Simulation summary

BaNb₂O₆ (Pbcn, orthorhombic); MACE-MPA-0 (machine-learned potential); lowest optical phonon at the zone centre (negative if imaginary) 49.41 cm⁻¹
Nb₃Mo₂Co (Cmmm, orthorhombic); r2SCAN; volume 16.1 Å³/atom